wurtzite GaN, Mn incorporated on the Ga sublattice neighboring a N self-interstitial, charge +1, spin 2, about Cs symmetry, nucleus: Ga with 4 N at 1.94 to 1.97 Å, 3.16 Å from the atom with the most spin, mean of 2 alike; DD-PBE0 on HSE06 geometries (remark: a state with opposed spins is lower; not HSE06's ground state; the sign means little, as η is near 1); ⁶⁹Ga quadrupole coupling constant 7.14 MHz
beta-Ga2O3 (space group C2/m), C on O's site next to Ge on Ga's site, charge 0, spin 1/2, on the Ga site with 4 O at a mean 1.84 Å and the O site with 3 Ga at a mean 1.87 Å, about C1 symmetry, nucleus: Ga with 3 O at 1.85 to 1.90 Å and 1 C at 1.89 Å, 1.89 Å from the atom with the most spin; hybrid DFT (HSE06); ⁶⁹Ga quadrupole coupling constant -38.2 MHz; asymmetry parameter η 0.46; N↑ − N↓ in the atom's Voronoi cell 0.009 electrons; s-projected spin magnetization within the atom's PAW sphere -0.009 electrons; PAW-sphere p spin population of the atom -0.004 electrons; integrated d spin density inside the atomic PAW sphere 0.013 electrons
InGaZnO4 (space group P2/m), Tc on Ga's site, Ga and Zn ordered in rows, charge 0, spin 2, about Cs symmetry, nucleus: Ga with 5 O at 1.91 to 2.02 Å, 3.15 Å from the atom with the most spin; hybrid DFT (HSE06); ⁶⁹Ga quadrupole coupling constant 14.4 MHz; asymmetry parameter η 0.33; N↑ − N↓ in the atom's Voronoi cell 0.006 electrons; s-projected spin magnetization within the atom's PAW sphere 0.005 electrons; PAW-sphere p spin population of the atom 0.003 electrons